Simulation summary

## sulphur trioxide (P21/c), +1% (010) biaxial strain
HSE06+D3(BJ) results
calculated E_g^dir: 7.846 eV

## Pb3ZnSe2Te2 (Amm2)
r2SCAN+rVV10 results
direction-averaged hole mass m_h (harmonic mean): 0.336 m_e

## BaPtIn5 (P4/mmm)
AM05 results
formation enthalpy: -0.39 eV per atom

## La3Pt6CuAu2 (C2/m)
WC results
average DOS within approximately ±0.4 eV of the Fermi level: 0.319 states/eV per atom

## PdB (P4/nmm)
PBEsol results
resistivity ρ at 300 K: 11.5 μΩ cm

## Zn4SeS3Br4 (P1)
r2SCAN results
V/N: 25.3 Å3/atom

## ordered CdSnP1.5Sb0.5 (C2)
HISS results
calculated bandgap: 1.20 eV

## cesium zirconium bromide (P-3m1)
PBEsol results
static dielectric constant ε_0: 8.8